1. low-density amorphous structure of InGaZnO$_4$ at 5.53 grams per cubic centimetre, H atom (neighbours Ga at 1.62 Å (which has 3 O), Zn at 1.72 Å (3 O); nearest O at 2.67 and 2.68 Å) at an O vacancy holding one H (charge -1; as H on metal; the missing O was bonded to 1 In, 1 Ga and 2 Zn; nearest metals Ga at 1.9 Å, Zn at 2.0 Å, In at 2.2 Å, Zn at 2.7 Å and Ga at 3.5 Å): HSE06 on r2SCAN geometries (remark: such values missed their lab check, which had only other elements; a learned potential made the glass; it may ionize in a larger cell; metals trap two of the electrons, and in HSE06 such forms are almost never as stable as charge +1) ²H quadrupole coupling constant C_Q 0.088 MHz, η (EFG) 0.20
2. a-In–Ga–Zn–O with cation ratio In:Ga:Zn = 2:1:1, H atom (neighbours Zn at 1.70 Å (which has 3 O), Ga at 1.99 Å (2 O), In at 2.14 Å (5 O); nearest O at 2.69 and 2.88 Å) at an O vacancy holding one H (charge -1; as H on metal; the missing O was bonded to 1 In, 1 Ga and 1 Zn; nearest metals Zn at 1.9 Å, In at 2.2 Å, Ga at 2.4 Å, Ga at 3.0 Å and Ga at 3.4 Å): LAK on r2SCAN geometries (remark: such values missed their lab check, which had only other elements; a learned potential made the glass; metals trap two of the electrons, and in HSE06 such forms are almost never as stable as charge +1; includes a lasting rearrangement of the glass) ²H quadrupole coupling constant C_Q 0.038 MHz, η (EFG) 0.80
3. a-In–Ga–Zn–O with cation ratio In:Ga:Zn = 10:1:1, H atom (neighbours In at 1.84 Å (which has 4 O), In at 1.99 Å (4 O); nearest O at 2.79 and 2.84 Å) at an O vacancy holding one H (charge +1; as H on metal; the missing O was bonded to 3 In and 1 Zn; nearest metals In at 2.1 Å, In at 2.2 Å, Zn at 2.4 Å, In at 2.8 Å and In at 3.4 Å): LAK on r2SCAN geometries (remark: such values missed their lab check, which had only other elements; a learned potential made the glass) ²H quadrupole coupling constant C_Q 0.059 MHz, η (EFG) 0.19
4. non-crystalline In-Zn oxide of metal composition In:Zn = 1:3, H atom (of a hydroxyl; nearest O at 0.966 and 2.13 Å; its O has Zn at 1.96 Å (which has 4 O), In at 2.13 Å (6 O)) at interstitial H (charge -1; as a hydroxyl; nearest metals Zn at 2.4 Å, In at 2.5 Å, Zn at 2.6 Å, In at 2.6 Å and Zn at 2.8 Å): LAK on r2SCAN geometries (remark: such values missed their lab check, which had only other elements; a learned potential made the glass; metals trap two of the electrons, and in HSE06 such forms are almost never as stable as charge +1; includes a lasting rearrangement of the glass) ²H quadrupole coupling constant C_Q 0.295 MHz, η (EFG) 0.06
5. a-In–Ga–Zn–O with cation ratio In:Ga:Zn = 1:1:2, H atom (neighbours In at 1.81 Å (which has 5 O), Zn at 1.94 Å (3 O); nearest O at 2.42 and 2.63 Å) at an O vacancy holding one H (charge -1; as H on metal; the missing O was bonded to 2 In and 2 Zn; nearest metals Zn at 1.6 Å, In at 1.9 Å, Zn at 2.3 Å, In at 2.8 Å and Zn at 3.5 Å): LAK on r2SCAN geometries (remark: such values missed their lab check, which had only other elements; a learned potential made the glass; metals trap two of the electrons, and in HSE06 such forms are almost never as stable as charge +1) ²H quadrupole coupling constant C_Q 0.059 MHz, η (EFG) 0.08
6. a-In–Ga–Zn–O with cation ratio In:Ga:Zn = 3:1:1, H atom (of a hydroxyl; nearest O at 0.968 and 2.37 Å; its O has In at 2.14 Å (which has 6 O), In at 2.17 Å (6 O)) at interstitial H (charge -1; as a hydroxyl; nearest metals In at 2.7 Å, In at 2.8 Å, In at 2.9 Å, Ga at 2.9 Å and Zn at 3.1 Å): HSE06 on r2SCAN geometries (remark: such values missed their lab check, which had only other elements; a learned potential made the glass; it may ionize in a larger cell; metals trap two of the electrons, and in HSE06 such forms are almost never as stable as charge +1; includes a lasting rearrangement of the glass) ²H quadrupole coupling constant C_Q 0.295 MHz, η (EFG) 0.04
7. a-In–Ga–Zn–O with cation ratio In:Ga:Zn = 1:3:6, H atom (neighbours Zn at 1.63 Å (which has 4 O), Zn at 1.71 Å (4 O); nearest O at 2.42 and 2.54 Å) at interstitial H (charge -1; as H on metal; nearest metals Zn at 1.6 Å, Zn at 1.7 Å, Ga at 2.3 Å, Zn at 2.8 Å and In at 3.1 Å): r²SCAN (remark: such values missed their lab check, which had only other elements; a learned potential made the glass; usually not the lowest form at this charge) ²H quadrupole coupling constant C_Q 0.071 MHz, η (EFG) 0.13
8. a-In–Ga–Zn–O with cation ratio In:Ga:Zn = 3:1:2, H atom (neighbours In at 1.79 Å (which has 5 O); nearest O at 2.85 and 2.90 Å) at an O vacancy holding one H (charge +1; as H on metal; the missing O was bonded to 3 In; nearest metals In at 2.0 Å, In at 2.3 Å, In at 2.5 Å, Zn at 3.6 Å and In at 3.7 Å): r²SCAN (remark: such values missed their lab check, which had only other elements; a learned potential made the glass) ²H quadrupole coupling constant C_Q 0.052 MHz, η (EFG) 0.07